r2SCAN+rVV10 run on N-covered Ru(0001) at a coverage of 11.9 N atoms/nm², starting from the clean surface, surface area of 0.76 nm² per cell (remark: a rebuilt layer, which a real surface needn't reach; this method missed its lab check on level shifts) finished: vacuum level relative to the Fermi level = 5.80 eV, work function change relative to the unmodified surface = 0.73 eV
PBEsol on rescaled r2SCAN geometries run on molybdenum in Im-3m, cubic, self-supporting film (orientation (110), thickness 0.89 nm), number of atomic layers N = 4 (remark: this method missed its lab check on elements' work functions) finished: workfunction ϕ = 4.75 eV
rev-vdW-DF2//r2SCAN+rVV10 run on S-covered Cu(110) at a coverage of 5.6 S atoms/nm², starting from the clean surface, surface area of 0.72 nm² per cell (remark: r2SCAN+rVV10 missed its lab check on level shifts) finished: vacuum level relative to the Fermi level = 5.25 eV, work function change relative to the unmodified surface = 0.52 eV